First-principles data

At the HSE06-D3(BJ)//r2SCAN+rVV10 level, the reaction Hf* + 4 F* + 3 SiH4(g) → Hf vacancy + HfH3F(g) + 3 SiH3F(g) at a top Hf atom (originally bonded to 6 F) on (100)-oriented HfF4 surface (1.52 nm² cell) (remark: r2SCAN+rVV10 missed its lab check on which materials etch) shows an overall reaction energy per atom removed of 6.62 eV.
At the HSE06-D3(BJ)//r2SCAN+rVV10 level, the reaction Al* + 3 F* + 3 HI(g) → AlI3(g) + 3 HF(g) at the added Al atom (originally bonded to 5 F) on α-AlF3(01-12) decorated with a single added AlF3 unit (1.92 nm² cell) (remark: r2SCAN+rVV10 missed its lab check on which materials etch) shows an overall reaction energy per atom removed of 3.75 eV.
According to ωB97M-V//r2SCAN+rVV10, the reaction Al* + 3 F* + 3 H(Me2amd)(g) → Al vacancy + Al(Me2amd)3(g) + 3 HF(g) (Me2amd = N,N'-dimethylacetamidinate) at a top Al atom (originally bonded to 2 O and 2 F) on am-Al2O3 with 7.2 F per nm² of surface (1.11 nm² cell) (remark: r2SCAN+rVV10 missed its lab check on which materials etch; one patch of a glass that a learned potential made; the surface is metastable, as it has a lower form) has an overall reaction energy per atom removed of 4.10 eV.
At the HSE06-D3(BJ)//r2SCAN+rVV10 level, the reaction Zr* + 4 F* + CH4(g) → ZrF3(CH3)(g) + HF(g) at the added Zr atom (originally bonded to 6 F) on β-ZrF4(100) bearing one additional ZrF4 unit (1.54 nm² cell) (remark: r2SCAN+rVV10 missed its lab check on which materials etch) shows an overall reaction energy per atom removed of 3.89 eV.